Calculated properties

Calculations on Al replacing Fe in intermetallic ScTaFe2 [Fm-3m] (1 in 16) with PBEsol yield a total magnetization of the cell of 0.141 μ_B and a largest local magnetic moment (spin contribution) of 0.049 μ_B. With PBE, we obtain for neutral antisite Ga on the As sublattice (next to 1 Ga and 3 In) in indium gallium arsenide In4Ga3As7 [P1] (28-atom cell) a total magnetization of the cell of 0.005 μ_B and a largest local magnetic moment (spin contribution) of 0.001 μ_B. With PBE+D3(BJ), we obtain for a neutral W vacancy (next to 6 S) in WSeS [P-6m2] (24-atom cell) (remark: doubtful: the moment doesn't fit the electron count, so bands are partly filled on this k-mesh) a total magnetization of the cell of 0.699 μ_B and a largest local magnetic moment (spin contribution) of 0.115 μ_B. Calculations on neutral interstitial W in tungsten oxide WO3 [P4/mmm] (under -1% of biaxial strain in the (001) plane, 32-atom cell) with r2SCAN (remark: doubtful: the moment doesn't fit the electron count, so bands are partly filled on this k-mesh) yield a total magnetization of the cell of 3.168 μ_B and a largest local magnetic moment (spin contribution) of 2.433 μ_B. With LDA, we obtain for Sn substituting for Al (site 2 of 3) in Al3GaO6 [R3] (8.33% Sn) a total magnetization of the cell of 0.926 μ_B and a largest local magnetic moment (spin contribution) of 0.631 μ_B. Calculations on Si replacing N in Ca2NH [P-3m1] (1 in 9) with RPBE+D3 yield a total magnetization of the cell of 0.999 μ_B and a largest local magnetic moment (spin contribution) of 0.185 μ_B. Calculations on Al replacing Sn in zinc tin oxide ZnSnO3 [P2/c] (12.5% Al) with RPBE (remark: doubtful: the moment doesn't fit the electron count, so bands are partly filled on this k-mesh) yield a total magnetization of the cell of 0.869 μ_B and a largest local magnetic moment (spin contribution) of 0.193 μ_B. Calculations on Hg substituting for B (site 4 of 4) in B6P5N [Cm] (1 in 24) with mBJ yield a total magnetization of the cell of 1 μ_B and a largest local magnetic moment (spin contribution) of 0.220 μ_B. Calculations on B replacing Si in α-cristobalite SiO2 [P43212] (25% B) with r2SCAN yield a total magnetization of the cell of 1 μ_B and a largest local magnetic moment (spin contribution) of 0.231 μ_B. With PBEsol, we obtain for V substituting for W (site 3 of 4) in W4S5Se3 [Pm] (12.5% V) (remark: doubtful) a total magnetization of the cell of 0.000 μ_B and a largest local magnetic moment (spin contribution) of 0.000 μ_B. Calculations on Bi substituting for Mn in MnAl2O4 spinel [Fd-3m] (1 in 8) with AM05 yield a total magnetization of the cell of 4.001 μ_B and a largest local magnetic moment (spin contribution) of 4.320 μ_B. Calculations on a neutral Ti vacancy in rutile TiO2 [P42/mnm] (24-atom cell) with PBEsol yield a total magnetization of the cell of 3.987 μ_B and a largest local magnetic moment (spin contribution) of 0.768 μ_B. Calculations on a neutral Zn vacancy (site 4 of 4) in ordered Cd0.2Zn0.8S [Cm] (30-atom cell) with PBEsol (remark: doubtful) yield a total magnetization of the cell of 0.292 μ_B and a largest local magnetic moment (spin contribution) of 0.037 μ_B. With r2SCAN, we obtain for Si substituting for N (next to 3 Al and 3 Y) in YInAlN3 [P3m1] (1 in 12) (remark: doubtful) a total magnetization of the cell of 0.917 μ_B. With PBE+D3(BJ), we obtain for O replacing N (site 2 of 2) in beta-Si3N4 [P63/m] (1 in 16) (remark: doubtful) a total magnetization of the cell of 0.111 μ_B and a largest local magnetic moment (spin contribution) of 0.006 μ_B. With PBEsol, we obtain for a neutral O vacancy (6-fold site) in tetragonal SrTiO3 [I4/mcm] (40-atom cell) (remark: doubtful) a total magnetization of the cell of 0.222 μ_B and a largest local magnetic moment (spin contribution) of 0.013 μ_B. Calculations on Bi replacing Ti in ordered Zr0.5Ti0.5O2 [I-4m2] (under -1% of biaxial strain in the (001) plane, 1 in 5) with PBE yield a total magnetization of the cell of 0.999 μ_B and a largest local magnetic moment (spin contribution) of 0.182 μ_B. With MS2, we obtain for Pb substituting for Ga (next to 4 N) in GaAlNP [P3m1] (25% Pb) (remark: doubtful: the moment doesn't fit the electron count, so bands are partly filled on this k-mesh) a total magnetization of the cell of 0.892 μ_B and a largest local magnetic moment (spin contribution) of 0.350 μ_B. Calculations on Bi replacing Te in cadmium telluride CdTe (1 in 16) with r2SCAN (remark: doubtful) yield a total magnetization of the cell of 1 μ_B and a largest local magnetic moment (spin contribution) of 0.185 μ_B. With SCAN, we obtain for Sb replacing Cd in hexagonal CsCdBr3 (1 in 6) (remark: doubtful) a total magnetization of the cell of 1 μ_B. Calculations on neutral F in an interstitial position in ordered In0.5Ga1.5O3 [R3] (40-atom cell) with PBEsol yield a total magnetization of the cell of 1 μ_B and a largest local magnetic moment (spin contribution) of 0.207 μ_B. Calculations on S replacing Cl in ordered CsCl0.5Br0.5 [P4/mmm] (1 in 8) with PBEsol yield a total magnetization of the cell of 0.997 μ_B and a largest local magnetic moment (spin contribution) of 0.478 μ_B. Calculations on Zn substituting for Ga in InGaAl2O6 [R3] (1 in 4) with PBE yield a total magnetization of the cell of 0.999 μ_B and a largest local magnetic moment (spin contribution) of 0.083 μ_B. Calculations on Cu substituting for Zn in MgCdZnO3 [P3m1] (1 in 4) with PBE+U yield a total magnetization of the cell of 1 μ_B and a largest local magnetic moment (spin contribution) of 0.682 μ_B.